First-principles data

## CaSrSTe [R3m, rhombohedral]
hybrid DFT (HSE06) results
remark: doubtful: it includes the strain energy of another functional's geometry
energy of formation: -2.04 eV per atom